Simulation summary

clean Ta(110) surface, surface Ta atom (bonded to H and 10 Ta, and to O of the adsorbate; 0.1 Å above the adsorbate-free surface's top heavy atom) beside reacted OH (split into O (on Ta) and H (on Ta)), at a coverage of 0.81/nm² by r2SCAN ΔSCF on r2SCAN+rVV10 geometries (remark: other products may be lower) -> Ta 4f7/2 core-level binding energy relative to E$_F$ (calibrated against one experimental peak) 22.38 eV, tantalum 4f7/2 core-electron binding energy shift (ΔCEBE) from the same level in the substrate 0.81 eV, initial-state contribution to the Ta 4f7/2 core-level shift relative to the substrate peak 0.88 eV, Ta 4f7/2 XPS shift due to final-state effects, measured from the substrate's own peak -0.07 eV
bare, distorted (100) surface of cubic TaN, surface Ta atom (bonded to 5 N, and to C of the adsorbate; 0.6 Å below the adsorbate-free surface's top heavy atom) beside intact adsorbed Pt(MeCp)Me3, at a coverage of 0.65/nm² by PBEsol ΔSCF on r2SCAN+rVV10 geometries (remark: its lab check passed, but had no case like this; the thin slab distorts; the surface is metastable, as it has a lower form; partly dissociated, with a bond stretched by over 18%; the slab is probably too thin, so it may be 0.4 eV off; its calibration, in a metal, may not carry over) -> Ta 4f7/2 core-level binding energy relative to E$_F$ (calibrated against one experimental peak) 23.78 eV
a-Ta$_2$O$_5$ (4.7 OH/nm²), surface Ta atom (bonded to 6 O; 3.8 Å below the adsorbate-free surface's top heavy atom) beside intact adsorbed pyridine, at a coverage of 0.79/nm² by r2SCAN ΔSCF on r2SCAN+rVV10 geometries (remark: its lab check passed, but had no case like this; one small patch, and a learned potential made the glass; the surface is metastable, as it has a lower form; its calibration, in a metal, may not carry over; less sure for a transition metal in a compound) -> E$_B$(Ta 4f7/2) (adsorbate-free surface E$_{vac}$ = 0, calibrated to one experimental line) 31.06 eV